First-principles data

Formula; Symmetry; Case; Functional; Remark; ⁹¹Zr isotropic hyperfine coupling constant [MHz]
monoclinic ZrO2; P21/c; N on O's site next to Ta on Zr's site, charge +1, spin 1/2, on the O site with 3 Zr at a mean 2.09 Å, about C1 symmetry, nucleus: Zr with 6 O at 2.06 to 2.25 Å and 1 N at 2.18 Å, 2.18 Å from the atom with the most spin; HSE06; "hardly checked against measurements for such a metal; this charge is never the stable one; the isotropic part is numerically unsure by about 3 MHz; the isotropic part lacks core polarization"; 12.3